According to r2SCAN+rVV10, a free-standing (110) slab of tetragonal (P42/nmc) ZrO₂ with 2 cation layers (indexed on a 3.6 × 3.6 × 5.2 Å cell, bare, held to its symmetry) (remark: not checked against measurements; keeps its phase only while its symmetry is held) has a layer-averaged bond length for cation layer 1 (layer 1 outermost, both faces averaged) of 2.066 Å.
At the r2SCAN+rVV10 level, a free-standing (100) slab of tetragonal (P42/nmc) HfO₂ with 8 cation layers (indexed on a 3.6 × 3.6 × 5.2 Å cell, at +3% biaxial strain, bare) (remark: not checked against measurements; the film left that phase as it relaxed, and what it became depends on the search) shows a layer-averaged bond length for cation layer 1 (layer 1 outermost, both faces averaged) of 2.110 Å, a layer-averaged bond length for cation layer 2 (layer 1 outermost, both faces averaged) of 2.128 Å, a layer-averaged bond length for cation layer 3 (layer 1 outermost, both faces averaged) of 2.103 Å and a layer-averaged bond length for cation layer 4 (layer 1 outermost, both faces averaged) of 2.112 Å.
According to r2SCAN+rVV10, a free-standing (111) film of 5 cation layers cut from monoclinic (P21/c) Hf0.5Zr0.5O2 (Hf and Zr in alternate planes, with 4 × (O replaced by 2 F) on each face per 49 Å² cell) (remark: not checked against measurements) has a mean nearest-neighbor cation–anion distance in cation layer 1 from the face with higher E_vac of 2.094 Å, a mean nearest-neighbor cation–anion distance in cation layer 2 from the face with higher E_vac of 2.135 Å, a mean nearest-neighbor cation–anion distance in cation layer 3 from the face with higher E_vac of 2.135 Å, a mean nearest-neighbor cation–anion distance in cation layer 4 from the face with higher E_vac of 2.136 Å and a mean nearest-neighbor cation–anion distance in cation layer 5 from the face with higher E_vac of 2.086 Å.
At the r2SCAN+rVV10 level, an unsupported (001) nanosheet of 7 cation layers taken from the Pbcn polymorph of TiO₂ (isostructural with α-PbO₂) (indexed on a 4.5 × 5.5 × 4.9 Å cell, bare) (remark: not checked against measurements) shows a layer-averaged bond length for cation layer 1 (layer 1 outermost, both faces averaged) of 1.877 Å, a layer-averaged bond length for cation layer 2 (layer 1 outermost, both faces averaged) of 1.937 Å, a layer-averaged bond length for cation layer 3 (layer 1 outermost, both faces averaged) of 1.938 Å and a layer-averaged bond length for cation layer 4 (layer 1 outermost, both faces averaged) of 1.942 Å.